Simulation summary

| Compound | Space group | System | Functional | Remark | Result | observed |
|---|---|---|---|---|---|---|
| SrAg2Te2 | I4/mmm | - | hybrid DFT (HSE06) | - | calculated minimum direct band gap 1.268 eV; directionally averaged hole effective mass (harmonic mean) 0.413 m₀ | - |
| BaZnTiSe4 | P4/nbm | (101)-oriented surface, 9.6 Å thick film | HSEsol+SOC | - | calculated band gap 2.39 eV | - |
| Rh5Ge3 | Pbam | - | hybrid DFT (HSE06) | - | volume per atom 14.0 Å^3/atom | - |
| WSTe | - | neutral W vacancy (V_{W}) (12-fold site) in a sheet, cell size N_atoms = 36 | hybrid DFT (HSE06) | - | ionization potential 5.19 eV | - |
| Hf4TiSe10 | P-3m1 | - | HSE06+D3(BJ) | - | calculated width of the largest electronic gap close to E_F 0.755 eV; calculated HOMO-LUMO gap 0.755 eV | - |
| Ir2Co4Pt | Imm2 | - | DFT (PBEsol) | - | electronic density of states near the Fermi level (within about 0.2 eV) 1.297 states/eV per atom; spin polarisation of the electronic states near the Fermi level -12.75 %; Voigt–Reuss–Hill shear modulus 150.5 GPa; polycrystalline Young's modulus (Hill) 381.6 GPa; maximum spin magnetic moment on a single atom 1.636 μB; ν_H 0.268 | - |
| BaGaAlTe4 | P4/nbm | (100)-oriented surface, 4.2 Å thick film | hybrid DFT (HSE06) | - | ionization potential 5.76 eV | - |
| Ca3Pt7Al2 | C2/m | neutral Ca vacancy (V_{Ca}) (20-fold site), 36-atom cell, μ_i = μ_i(pure element) | r2SCAN+SOC | doubtful: it includes the strain energy of another functional's geometry | E_form 2.61 eV | - |
| CsVS2O8 | P-3 | neutral vanadium-on-S antisite defect, cell size N_atoms = 36 | DFT (PBEsol) | - | mean radial displacement of the defect's first coordination shell (positive outward) 0.222 Å; largest host-atom relaxation distance 0.307 Å | - |
| InAl2As2Sb | Pm | Ga incorporated on the In sublattice (Ga_{In}) (next to 3 As and 1 Sb), 1 of 4 replaced | SevenNet-l3i5+D3(BJ) (machine-learned potential) | - | substitutional energy -0.31 eV | - |
| IrCu | P4/nmm | - | DFT (r2SCAN) | - | volume per atom 13.0 Å^3/atom | - |
| TiCo2 | Pnma | - | DFT (PBEsol) | - | E_f -0.32 eV per atom | - |
| VPt3 | P63/mmc | (0001)-oriented surface, 6.7 Å thick film | DFT (PBEsol) | - | surface formation energy 1.91 J/m2 | - |
| Rb2SnSb2 | Ibam | - | HISS | - | calculated width of the largest electronic gap close to E_F 1.335 eV; calculated HOMO-LUMO gap 1.335 eV | - |
| Ba2Ag3GaSn4 | P-4m2 | Cd incorporated on the Ag sublattice (Cd_{Ag}) (4-fold site), 1 of 12 replaced | DFT (r2SCAN) | - | length of lattice vector a 4.780 Å; unit-cell parameter c 11.78 Å; avg. dopant–NN distance (4 neighbors) 2.888 Å; relative change in mean atomic volume 0.574 % | - |
| tetragonal Pb3O4 | - | - | AM05 | doubtful: it includes the strain energy of another functional's geometry | E_f -1.02 eV per atom | formation enthalpy -734.3 kJ/mol (298 K) |
| VFe4AlSi2 | R-3m | Ta incorporated on the vanadium sublattice (Ta_{V}), 1 of 4 replaced | Hartree-Fock | - | calculated width of the largest electronic gap close to E_F 4.777 eV; calculated HOMO-LUMO gap 4.777 eV | - |
| CaYIr2Ga | C2 | neutral Ir vacancy (V_{Ir}), 35-atom cell, μ_i = μ_i(pure element) | DFT (r2SCAN) | - | E_form 1.79 eV | - |
| Rh3Ga2Al2 | R-3m | (0001)-oriented surface, 6.7 Å thick film | WC | - | vacuum work function 4.58 eV | - |
| Sr3Cu2Ge3 | Cmcm | (001)-oriented surface, 7.9 Å thick film | AM05 | - | electronic density of states near the Fermi level (within about 0.2 eV) 0.913 states/eV per atom | - |
| Au | Im-3m | (311) surface, 9.3 Å film | hybrid DFT (HSE06) | doubtful | electronic density of states near the Fermi level (within about 0.2 eV) 0.219 states/eV per atom | - |
| TiMo2NbC4 | C2/m | - | DFT (PBEsol) | - | lowest Γ-point phonon frequency excluding acoustic modes (imaginary reported as negative) 109.2 cm^-1 | - |
| Y4Sc2O9 | C2/m | neutral Sc vacancy (V_{Sc}), 30-atom cell, μ_i = μ_i(pure element) | hybrid DFT (HSE06) | - | E_form 10.98 eV | - |
| La2Pd4AgSb3 | P-4m2 | neutral Sb vacancy (5-fold site), 30-atom cell | HISS | - | electronic density of states near the Fermi level (within about 0.4 eV) 0.329 states/eV per atom | - |
| ScHf2NbO8 | I-4 | neutral Sc-on-Hf antisite (8-fold site), 24-atom cell | DSH | doubtful: the run may have ended in a false, metastable or unconverged electronic or spin state | calculated width of the largest electronic gap close to E_F 4.580 eV; calculated HOMO-LUMO gap 0.000 eV; total spin moment m_s of the cell 0.250 μB; maximum spin magnetic moment on a single atom 0.227 μB | - |
| Lu2HfIn5 | Cmmm | - | PET-OMAD-S (machine-learned potential) | - | isotropic aggregate V_S 1.722 km s⁻¹; θ_D^el 202.4 K | - |
| Pd4MgAl3 | Im-3m | - | DFT (PBEsol) | doubtful | excess enthalpy over a mechanical mixture of Pm-3m PdAl and Pm-3m PdMg -21.31 meV atom⁻¹ | - |
| orthorhombic TiNiSi | Pnma | neutral Si vacancy (V_{Si}), cell size N_atoms = 24 | HISS | - | electronic density of states near the Fermi level (within about 0.4 eV) 0.343 states/eV per atom | - |
| Ti3Ta2Ru4Co | P4mm | neutral Ti vacancy (V_{Ti}) (next to 4 Co, 4 Ru, 1 Ta and 5 Ti), cell size N_atoms = 40 | hybrid DFT (HSE06) | - | electronic density of states near the Fermi level (within about 0.4 eV) 0.549 states/eV per atom | - |
| NpSi2 | C2/c | neutral Si interstitial (Si_{i}), Si-rich case, periodic cell with 24 atoms | DFT (LDA) | doubtful: it includes the strain energy of another functional's geometry | E_form 2.35 eV | - |
| Ca2Pt2In | C2/c | (100)-oriented surface, 9.7 Å thick film | r2SCAN+SOC | - | electronic density of states near the Fermi level (within about 0.2 eV) 0.491 states/eV per atom | - |
| Hf5S8Se2 | - | neutral Se-on-S antisite defect (Se_{S}) (site 2 of 4) in a sheet, cell size N_atoms = 30 | HSE12s | - | calculated width of the largest electronic gap close to E_F 1.821 eV; calculated HOMO-LUMO gap 1.821 eV | - |